Computed values

crystal; functional; result
S for Si in the film (site 8, with 7 Ti and 3 Ge as neighbours) at a contact of amorphous Ti0.62(Si,Ge)0.38 on Si0.5Ge0.5, sample 1; PET-MAD (a learned potential, unrelaxed); segregation energy from the bulk -1.69 eV
oxygen on a monolayer of Ru on Pt(111), after 300 L of O2 at 450 K; r²SCAN (VASP); "adsorption energy of the last O atoms -2.17 eV; mean O adsorption energy -2.73 eV"
H3Si-OSiH3 molecule; MP2 (PySCF); "Si-O bond energy 5.850 eV; reaction energy with an F atom -0.793 eV"
S_Si defect coordinated to 1 Ti and 4 Si at site 1 in plane 2 of Si/a-Ti0.50Si0.50 junction sample 11; a tunnelling model on HSE06+SOC; log10 of the contact resistivity in Ω cm² -9.16
Ge hopping along Si¹⁺-O-C(for Si²⁺) at a Si(110)/SiO2 interface, model A (across 10: Si-O-Si 139°); HSE06 (CP2K, on a learned potential's structure); "energy change in the hop -1.46 eV; migration barrier 1.49 eV"
Se for Ge in the film (site 1, with 3 Ge and 1 Si as neighbours) at a contact of amorphous Ti0.50(Si,Ge)0.50 on Si0.5Ge0.5, sample 17; PET-MAD (a learned potential, unrelaxed); segregation energy from the bulk -1.33 eV
Σ13(320) grain boundary in molybdenum with boron segregated to interstitial site 1; DFT-r2SCAN; "segregation energy per defect -3.32 eV; boundary energy 0.466 J/m²; excess volume 0.337 Å"
C-doped Ru (20-21) GB (interstitial site 1); LDA (SIESTA, unrelaxed, minimal basis); specific resistance 0.3846 fΩ m²